Simulation summary

1. amorphous In-Ga-Zn oxide (In:Ga:Zn = 1:2:1), In atom (bonded to 5 O; 3.45 Å from the defect) at interstitial H (charge -1; as H on metal; nearest metals Zn at 1.7 Å, Ga at 1.9 Å, Zn at 2.6 Å, Ga at 2.9 Å and In at 3.0 Å): LAK on r²SCAN geometries (remark: such values missed their lab check, which had only other elements; a learned potential made the glass; usually not the lowest form at this charge; includes a lasting rearrangement of the glass; the sign means little, as η is near 1) ¹¹⁵In quadrupolar coupling constant C_Q -101 MHz
2. amorphous Ga-Zn oxide (Ga:Zn = 5:1), Ga atom (neighbours O at 1.79, 1.83, 1.89 and 1.89 Å; nearest metal Ga at 3.00 Å; 4.53 Å from the defect) at an O vacancy holding one H (charge 0; as H on metal; the missing O was bonded to 2 Ga and 1 Zn; nearest metals Ga at 1.8 Å, Ga at 2.0 Å, Zn at 2.4 Å, Ga at 3.1 Å and Ga at 3.1 Å): LAK on r²SCAN geometries (remark: a learned potential made the glass; this form is never the stable one in HSE06) s-projected atomic spin population (PAW sphere) 0.003 electrons, atomic p spin population (PAW sphere) 0.004 electrons, d component of the site-projected spin magnetisation (PAW sphere) 0.001 electrons
3. interstitial metal atom, Ga, in organosilicate low-k dielectric (SiCOH) with [CH3]/[Si] = 2/3, charge state q = +1, arithmetic mean over cells: DD-PBE0 on r²SCAN geometries (remark: not checked against measurements; the glass is a bond-switching model) effective migration barrier over 10 Å, measured from the lowest site 0.72 eV
4. the gas-phase reaction Al(CH3)ClF → AlF + CH3Cl: transition-state theory on ωB97M-V//PBE0-D3(BJ) with Lindemann falloff (remark: this method missed its lab check on main-group rates; the program warned about an electronic state; a bond opens before this saddle, over an unknown barrier) upper bound on the rate constant as log10(k/s⁻¹), 300 °C, 100 Pa N2 -26.2
5. Al2O3 in non-crystalline form, one Ne atom, most favorable site in one cell, center to nearest glass atom 2.51 Å before insertion, shortest contact after insertion 2.57 Å for Ne–O: rev-vdW-DF2 on r²SCAN+rVV10 geometries (remark: not checked against measurements; a learned potential made the glass) E_sol (vs. free gas, < 0 if bound) 0.38 eV
6. In-Ga-Zn oxide (amorphous, 3:1:2 metal atomic ratio), In atom (with a share of the trapped electrons; neighbours O at 2.05, 2.18, 2.23 and 2.25 Å; nearest metal In at 2.88 Å; 5.35 Å from the defect) at interstitial H (charge -1; as a hydroxyl; nearest metals Zn at 2.3 Å, Zn at 2.5 Å, In at 2.8 Å, In at 2.8 Å and Zn at 2.9 Å): DFT-r2SCAN (remark: a learned potential made the glass; it may ionize in a larger cell; metals trap two of the electrons, and in HSE06 such forms are almost never as stable as charge +1) change in s-orbital occupation in the atomic sphere relative to the same atom in the defect-free structure 0.10
7. bare W(110) surface, one impact of a neutral 35 eV Ar atom, incidence along the surface normal, impact parameter 0.87 Å with respect to first-layer W and 0.84 Å with respect to W at 2.1 Å depth, surface temperature 0 K, depth counted downward from the top host atom: r²SCAN molecular dynamics (remark: one trajectory, not a mean) instantaneous penetration depth of the projectile at 29 fs -1.01 Å, instantaneous penetration depth of the projectile at 36.6 fs -0.98 Å, instantaneous penetration depth of the projectile at 51.9 fs -1.73 Å, instantaneous penetration depth of the projectile at 65.2 fs -2.77 Å, instantaneous penetration depth of the projectile at 71.8 fs -3.30 Å, instantaneous penetration depth of the projectile at 84.8 fs -4.36 Å
8. a-Si3N4 with coverages of 4.3 nm⁻² for F and 4.3 nm⁻² for NH, etch step (*N)3SiF + COF2(g) → (*N)2SiF2 + *N(COF) (COF2 breaking the Si-N back bond), reacting Si: initial d(Si-F) = 1.58 Å, d(Si-N) = 1.73, 1.77, 1.80 Å, 1.77 Å bond broken, 1.16 nm² supercell: RPBE//r²SCAN+rVV10 (remark: not checked against measurements; one patch of a glass that a learned potential made; one site of one small amorphous model; the surface is metastable, as it has a lower form) pre-reaction adsorption energy (negative = favorable) 0.41 eV, E(product) − E(separated reactants) at the best site found -0.37 eV